Calculated properties

- H-covered Si(001)-2×1, strained by −3.0% in its plane, reaction SiCl2(g) + H* → SiHCl2* (insertion in a surface bond) at a surface Si atom, periodic surface cell, 2.22 nm²: r2SCAN+rVV10 new Si-Si bond length in the product 2.35 angstrom, Si-H bond length of the newly formed bond in the product 1.48 angstrom
- amorphous multicomponent oxide with In, Ga and Zn cations in a mole ratio of 4:2:3, O atom (bonded to 1 In, 1 Ga and 2 Zn at 1.90 to 2.14 Å), undefected host, quenched structure no. 3: DFT-r2SCAN (remark: such values missed their lab check; a learned potential made the glass) nuclear quadrupole coupling constant C_Q of ¹⁷O 1.45 MHz, EFG tensor asymmetry 0.23
- wz-GaN, (0001) layer under equibiaxial strain of 0%, domain-wall-free polarity inversion through the h-BN-like layered structure: HSE06 on r2SCAN+rVV10 geometries (remark: not checked against measurements) ferroelectric switching barrier 584.1 meV per formula unit
- cubic zinc-blende GaN with 25% of the cations substituted by Zn and 12.5% by Nb, no applied stress, one SQS realization with cell contents Ga₃₀Zn₁₂Nb₆N₄₈: DFT (LDA) (remark: the same calculation in HSE06 missed its lab check) theoretical energy band gap (counting any defect levels) 0.85 eV